DFT results

gallium rhodium tantalum fluoride Ga8RhTa7F48 (space group P1); r2SCAN meta-GGA; crystallographic density Dx: 4.27 g cm⁻³; decomposition energy (negative if stable): 149 meV atom⁻¹; cohesion energy: 4.91 eV atom⁻¹